Simulation summary

- Co3Cr4(PO4)6 [P-1, no. 2]: r²SCAN+U distance to the convex hull 0.0 meV atom⁻¹, density 3.96 g cm⁻³
- K2Cu2ThS4 (potassium copper thorium sulfide) [C2/m, no. 12]: r2SCAN meta-GGA distance to the convex hull 1 meV atom⁻¹, cohesive energy 4.45 eV per atom, density 4.51 g cm⁻³, heat of formation with spin-orbit effects included -1.425 eV per atom